(V_O + 2H) defect near the Al₂O₃/In₀.₅Ga₀.₅As(001) interface with cation termination of the In₀.₅Ga₀.₅As, 0.1 Å into the In0.5Ga0.5As from interface 1, the upper cation-terminated (001) face of In0.5Ga0.5As against Al2O3
functional: DFT-r2SCAN
remark: one site in one model; one charge is only metastable; the passivant doesn't stay bonded at the defect; the same calculation in HSE06 missed its lab check
trap energy E_T − E_V for the +4/+2 transition, with respect to the In₀.₅Ga₀.₅As valence band: -1.14 eV
trap energy E_T − E_V for the +3/+2 transition, with respect to the In₀.₅Ga₀.₅As valence band: -2.31 eV